DFT results

The (V_O–N_O) defect complex in monoclinic HfO2 (at O sites with 4 Hf neighbors (average 2.20 Å) and 3 Hf neighbors (average 2.08 Å), spin moment 1 μB in the +2 charge state and 0 μB in the +1 charge state, with the +2 charge state in a metastable structure) was studied in r2SCAN (remark: one charge is never the lowest (negative U)), where its mass-weighted atomic displacement between the relaxed +2 and +1 charge states equals 3.39 amu^½ Å and its maximum displacement of any atom between the q = +2 and q = +1 geometries equals 0.13 Å.
Within r2SCAN+rVV10//rev-vdW-DF2, CH2OH(ads) on Ir(111) (1.9 CH3C5H4/nm² preadsorbed) (lateral cell area: 1.61 nm²) (remark: the same calculation in rev-vdW-DF2 missed its lab check on clean surfaces; the clean surface's cell may differ in width) is found to have a ΔE_ads relative to the clean surface (positive = weaker adsorption) of 0.25 eV.
Within rev-vdW-DF2//r2SCAN+rVV10, the reaction O-WF5* + AcOH → O-WF4(OAc)* + HF (co-reactant's ligand exchange; following O-H* + WF6 → O-WF5* + HF; the grafted W is bonded to one O of the surface) on (101) surface of α-cristobalite SiO2 with 4.9 Q³ silanols per nm² (lateral cell size 1.63 nm²) (remark: not checked against measurements) is found to have an E_ads before reaction (negative = bound) of -0.89 eV, a final-state energy with the by-product desorbed, referenced to the isolated reactants of 0.21 eV, an overall reaction energy at the most favourable site found (isolated reactants → isolated products) of 0.10 eV, a pre-desorption reaction energy E_rxn (vs. separated reactants) of -0.29 eV and an energy change on desorption of the product molecule (adsorbed → gas) of 0.50 eV.
Within r2SCAN, Cl diffusing interstitially in hexagonal Ti2AlN (P63/mmc, no. 194) (highest saddle of the (001) in-plane path, coordination of Cl: 3 Al, 3 Ti, 1 N) is found to have a Cl vibrational energy ħω (lowest of three modes, frozen host lattice) of 30 meV, an energy quantum of the second-highest of the three localised chlorine vibrations with the host held fixed of 31 meV and a vibrational quantum hν of Cl in a rigid host (stiffest of three modes) of 36 meV.
TiI4 adsorbed on Al-terminated Al3Ti(110) precovered with 17.1 H per nm² (1.4 nm² cell) was studied in rev-vdW-DF2 (remark: the surface itself rearranges; the layer rearranges into a higher form than its reference, and a lower one may exist; an adsorbed state may be short-lived; it may split as it lands; the search may have missed a lower arrangement of the layer), where its nearest-neighbour Ti_ads–Al_surf distance equals 2.65 Å, its nearest-neighbour I_ads–Al_surf distance equals 2.67 Å and its longest titanium-iodine bond length in the adsorbate equals 2.97 Å.
layered hexagonal AlN co-doped with 16.7 cat% Ca and 16.7 cat% Si, held flat (wz (0001) in-plane lattice, ε∥ = -2%, 1 SQS, Al32Ca8Si8N48) was studied in r2SCAN+rVV10 (remark: not checked against measurements), where its a-axis lattice constant equals 3.117 Å and its unit-cell dimension along the c axis equals 5.170 Å.
The reaction Ge-Se + NH3 → Ge-NH2 + H-Se of one molecule with one Ge-Se bond in amorphous-phase GeSe (a single 2.51 Å bond, picked for its low product energy, between the attacked Ge (bound to 3 Se) and the leaving Se (bound to 2 Ge, bond angle 101°)) was studied in rev-vdW-DF2 on r2SCAN+rVV10 geometries (remark: the same calculation in r2SCAN+rVV10 missed its lab check on reaction energies; a learned potential made the glass; other bonds change too; the attacked bond doesn't fully break), where its product-state energy with the free molecule plus empty glass as the zero of energy (negative = more stable) equals 0.75 eV.
Within r2SCAN, cubic SrTiO3 (Pm-3m) with Ce/(Ce+Ti) = 3.7% (6.2×10²⁰ cm⁻³) (periodic array of neutral dopants, at the undoped r2SCAN lattice, site symmetry m-3m) (remark: not checked against measurements; forms that distort the whole host were lower) is found to have a mean NN distance dNN of Ce of 2.118 Å, an off-centre displacement of cerium of 0.00 Å and a ⟨dNN⟩ of the replaced atom in the pure host of 1.953 Å.
Au_ad on free-standing ML 2H-WS2 at 2% tensile biaxial strain was studied in rev-vdW-DF2 (remark: such values missed their lab check), where its donor level (1+/0) above Ev equals 0.16 eV, its donor level (1+/0) below Ec equals 1.29 eV, its Fermi-level position of the +1/0 charge-state transition, with the vacuum level as zero equals -5.70 eV, its acceptor level (0/1-) above Ev equals 1.53 eV, its acceptor level (0/1-) below Ec equals -0.08 eV and its Fermi-level position of the 0/-1 charge-state transition, with the vacuum level as zero equals -4.33 eV.
the bond scission of adsorbed SiCl2 that gives SiCl* and Cl* on rhodium (100) was studied in optB88-vdW//rev-vdW-DF2 (remark: the same calculation in rev-vdW-DF2 missed its lab check; the saddle is mainly another motion than the bond's breaking), where its reaction barrier measured from the adsorbed reactant equals 0.23 eV and its energy of the activated complex relative to the reactant in the gas phase equals -3.29 eV.
The (H_i–Cd_Ga) defect complex in cubic GaP (charge -1, spin 1/2, about C3v symmetry, nucleus: Ga with 4 P at 2.36 to 2.37 Å, 2.97 Å from the atom with the most spin, mean of 3 alike) was studied in DD-PBE0 on HSE06 geometries (remark: this charge is never the stable one), where its integrated spin magnetization in the atom's Voronoi volume equals 0.006 electrons.
A Zn atom (bonded to 4 O; 3.95 Å from the defect) at an O vacancy with one H 3.9 Å away (charge -1; as H on metal; the missing O was bonded to 1 Ga and 3 Zn; the metals nearest to the vacant site are Zn at 1.5 Å, Zn at 1.6 Å, Zn at 1.8 Å, Zn at 2.0 Å and Zn at 3.3 Å) in amorphous Ga-Zn oxide (Ga:Zn = 1:2) was studied in LAK on r2SCAN geometries (remark: such values missed their lab check; a learned potential made the glass; metals trap two of the electrons, and in HSE06 such forms are almost never as stable as charge +1), where its nuclear quadrupole coupling constant C_Q of ⁶⁷Zn equals 23.4 MHz.
Within TASK, an O vacancy with added Cl near the interface of SiO2 on the polar faces of GaN (0.7 Å into the amorphous SiO2 from interface 1, the Ga face, (0001), of GaN against SiO2) (remark: one site in one model; shallow levels aren't counted; includes a wider rearrangement of the stack) is found to have an equilibrium charge state with EF = E_VBM of GaN of 1 e and a stable charge state for the Fermi level at the GaN conduction band minimum of -1 e.
Within PBEsol, the Zr monomer at an A step (square microfacet) on Al(111) (remark: the adatom is metastable, as it's lower once it enters or rearranges the surface) is found to have an adatom energy at the step bottom relative to the terrace of -1.177 eV.
Within r2SCAN, a single interstitial Au atom in a-SiO2 (net charge 0, mean of per-cell minimum-energy sites) (remark: not checked against measurements; a learned potential made the glass) is found to have an insertion energy relative to bulk Au of 3.08 eV and an E_sol vs. isolated Au atom of -0.35 eV.
A surface Ti atom (bonded to 5 O, and to O of the adsorbate; 1.6 Å below the adsorbate-free surface's top heavy atom; one of 3 alike) beside intact adsorbed Hf(OMe)4 on hydroxylated anatase TiO2(001), with 4.7 terminal OH per nm² (coverage 0.78 per nm²) was studied in r2SCAN+rVV10 (remark: the real surface's full reconstruction is left out), where its shortest Ti–O bond length equals 1.83 Å, its length of the longest titanium–oxygen bond equals 2.03 Å and its Ti(surface)-O(adsorbate) bond distance equals 2.07 Å.
Within rev-vdW-DF2 on r2SCAN+rVV10 geometries, the reaction Se-Se + HCl → Se-Cl + H-Se of one molecule with one Se-Se bond in amorphous-phase As2Se3 (one 2.35 Å bond taken as representative, with the attacked Se bonded to 1 Se and 1 As and the leaving Se bonded to 1 Se and 1 As at an angle of 103° to the bond) (remark: the same calculation in r2SCAN+rVV10 missed its lab check on reaction energies; a learned potential made the glass) is found to have a product-state energy with the free molecule plus empty glass as the zero of energy (negative = more stable) of 1.07 eV.
interstitial N near the interface of amorphous Al2O3 on amorphous InGaZn4O7 (1.7 Å into the amorphous InGaZn4O7 from interface 1, bonded to 1 Al + 2 O at charge +3, bonded to 1 O + 3 Zn at charge -1) was studied in HSE06 (remark: one site in one model), where its total spin magnetisation in charge state 0 equals 1 μ_B, its closest-neighbor bond length of the N atom, to O, charge state 0 equals 1.349 Å, its IAO charge of the N atom, charge state 0 equals -0.69 e and its largest atomic Hirshfeld spin population, on N, charge state 0 equals 0.66 μ_B.
The etch step F2(g) → F (on a further Ge) + F (on a further H), with the surface's Ge-Ge and Ge-H parted, which frees HF, with the surface's Ge-Ge formed (the first reaction of F2 near the Ge-Ge back bond of (*Ge)(*GeH)GeF2; once the site has reacted with 1 HF) on H-terminated Ge(110) (one H per surface Ge atom) (1.36 nm² slab model) was studied in transition-state theory on rev-vdW-DF2//r2SCAN+rVV10 (remark: r2SCAN+rVV10 missed its lab check on barriers; another bond may react more easily; the saddle may be that of another motion), where its log₁₀ of the barrier-crossing rate (s⁻¹ per free site) from the gas phase at 250 °C and 1 Torr equals 4.9 and its log₁₀ of the barrier-crossing rate (s⁻¹ per free site) from the gas phase at 600 °C and 1 Torr equals 4.7.
Within r2SCAN+rVV10, the reaction O-H* + O-Ga(OH)2* → (O)2Ga(OH)* + H2O (condensation; following O-H* + GaMe3 → O-GaMe2* + CH4 and then O-GaMe2* + H2O → O-GaMe(OH)* + CH4 and then O-GaMe(OH)* + H2O → O-Ga(OH)2* + CH4; the grafted Ga is bonded to one O and one OH of the surface) on hydroxylated α-Al2O3(0001), with 15.3 bridging OH per nm² (lateral cell size 1.37 nm²) (remark: not checked against measurements) is found to have an energy of the separated products relative to the initial state of 1.27 eV, an energy of reaction to the separated products at the best site found of 0.36 eV, a reaction energy excluding product desorption of 0.34 eV and an energy change on desorption of the product molecule (adsorbed → gas) of 0.94 eV.
the product complex of the gas-phase ligand exchange RhCl(CO)2 + Ga(CH3)3 → Rh(CH3)(CO)2 + Ga(CH3)2Cl (singlet) was studied in ωB97X-D3(BJ), where its S_rel (298 K, 1 bar, separated reactants as zero) equals -182.7 J/(mol K), its length of the extra rhodium-gallium bond connecting the two reaction partners equals 2.50 Å, its Mayer bond order of the additional Rh–Ga bond between the two reactants equals 0.42 and its net Hirshfeld charge on the first reactant moiety equals 0.05 e.
hydrogen interstitial near the heterointerface of an amorphous La2O3 film on amorphous SiO2 (in a-La2O3 1.6 Å from interface 1, nearest neighbours 1 La + 1 O when q = +1, 3 La when q = -1, EF set at the a-La2O3 valence-band edge, reference H2 molecules) was studied in HISS (remark: one site in one model; the H stays a proton, with its electrons on the stack's own atoms; not checked against measurements), where its formation energy for a defect charge of 0 equals 1.93 eV.
Within PBEsol (partly with r2SCAN force constants) + T-matrix and Boltzmann transport, Pt_Zn in rhombohedral ZnInGaO4 (R3m, no. 160) (ordered model, q = +2, spin moment 2 μB, without phonon-carrier scattering, n_def = 1×10²⁰ cm⁻³) (remark: the same calculation in r2SCAN missed its lab check on dopants that give free carriers; leaves out scattering by the defect's spin or reorientation; the real, disordered material conducts heat much less well) is found to have an average mass-only phonon-defect scattering rate at 1.5 THz of 5.7 ns⁻¹.
Within BEEF-vdW on rev-vdW-DF2 geometries, an ordered monolayer of the sulfonic acid C10H5F17O3S (R-SO3H → RSO3* + H*, R = 1H,1H,2H,2H-perfluorodecyl, H* on a surface anion) on unmodified ZrO2(001) in the monoclinic phase (molecules packed at 2.48 per nm², 2 to a cell) (remark: not checked against measurements; the surface may rebuild to a lower form; includes a rearrangement of the surface) is found to have a monolayer formation energy per molecule from the uncoated substrate and the vapor (negative values favorable) of -3.04 eV.